{"compound": "B1 C8 Rb1", "space_group": "Pm", "method": "r²SCAN+rVV10", "net moment [μB/atom]": 0.00}
{"compound": "Co4Pd6Pt4Be intermetallic", "space_group": "I4/mmm", "method": "PBEsol", "bulk modulus [GPa]": 229}
{"compound": "Co3Si5 (cobalt silicide)", "space_group": "P-3m1", "method": "r2SCAN", "energy of formation [eV/atom]": -0.40}
{"compound": "Y2Mn2O5 (yttrium manganese oxide)", "space_group": "I4/mmm", "method": "r²SCAN+U", "volume [Å³/atom]": 16.0}
{"compound": "Au2RuMoO6 (gold ruthenium molybdenum oxide)", "space_group": "P2_1/m", "method": "r²SCAN+U", "density [g/cm³]": 6.91, "energy above competing phases [meV/atom]": 115}
{"compound": "NiFeHfO5", "space_group": "P-1", "method": "r²SCAN+U", "calculated band gap [eV]": 0.58}
{"compound": "CuHfO3", "space_group": "P-1", "method": "r2SCAN", "largest atomic moment [μB]": 0.62, "magnetisation [T]": 0.05, "lead of parallel spins over the best other order [meV per magnetic atom]": -21.3}
{"compound": "K2TiO2S", "space_group": "Cmcm", "method": "r²SCAN+rVV10", "shear modulus [GPa]": 26.5, "Young's modulus [GPa]": 66.2}